According to r2SCAN, CGe₃Mo₅ in P6₃/mcm, No. 193 has a percent change of axes for 1 percent of volume (a) of 0.31 and a percent change of axes for 1 percent of volume (c) of 0.38.

According to r2SCAN, Al₉Mn₃Si in P6₃/mmc, No. 194 has a percent change of axes for 1 percent of volume (a) of 0.31 and a percent change of axes for 1 percent of volume (c) of 0.39.

According to r2SCAN, AlRu₂Y₂ in Immm, No. 71 has a percent change of axes for 1 percent of volume (a) of 0.43, a percent change of axes for 1 percent of volume (b) of 0.12 and a percent change of axes for 1 percent of volume (c) of 0.45.

According to r2SCAN+rVV10, Mg₂P₂Se₆ in R3̄, No. 148 has a percent change of axes for 1 percent of volume (a) of 0.15 and a percent change of axes for 1 percent of volume (c) of 0.71.

According to r2SCAN, Pd₂Si in Pnma, No. 62 has a percent change of axes for 1 percent of volume (a) of 0.33, a percent change of axes for 1 percent of volume (b) of 0.41 and a percent change of axes for 1 percent of volume (c) of 0.27.

According to r2SCAN, HfMoP in P6̄2m, No. 189 has a percent change of axes for 1 percent of volume (a) of 0.32 and a percent change of axes for 1 percent of volume (c) of 0.36.

At the r2SCAN+U level, B₆Ba₂CoO₁₂ in R3̄, No. 148 shows a percent change of axes for 1 percent of volume (a) of 0.17 and a percent change of axes for 1 percent of volume (c) of 0.65.

According to r2SCAN+rVV10, CoC₆O₂N₆H₈ in C2/m, No. 12 has a percent change of axes for 1 percent of volume (a) of 0.71, a percent change of axes for 1 percent of volume (b) of 0.08 and a percent change of axes for 1 percent of volume (c) of 0.32.

According to r2SCAN, Al₃Hf₅ in P6₃/mcm, No. 193 has a percent change of axes for 1 percent of volume (a) of 0.29 and a percent change of axes for 1 percent of volume (c) of 0.41.

At the r2SCAN level, GeO₄Zr in I4₁/a, No. 88 shows a percent change of axes for 1 percent of volume (a) of 0.26 and a percent change of axes for 1 percent of volume (c) of 0.48.

According to r2SCAN, BaPdSn3 in I4mm has a percent change of axes for 1 percent of volume (a) of 0.34 and a percent change of axes for 1 percent of volume (c) of 0.32.

According to r2SCAN, Ni₃Te₂ in P2₁/m, No. 11 has a percent change of axes for 1 percent of volume (a) of 0.34, a percent change of axes for 1 percent of volume (b) of 0.31 and a percent change of axes for 1 percent of volume (c) of 0.35.